Computed values

Ru (P63/mmc), Cu-B pair (Cu on Ru's site and interstitial B), 96-site supercell, 3.31 Å apart, sharing 3 host neighbours, B beside 6 Ru by r²SCAN => excess relaxation volume of the pair over the two separated defects combined -0.1 Å^3, maximum host-atom displacement 0.14 Å, partial charge on copper from Bader analysis 0.07 e, d_min(Cu-Ru) 2.64 Å, offset Δr(Cu) from the lattice site 0.03 Å, partial charge on boron from Bader analysis -0.05 e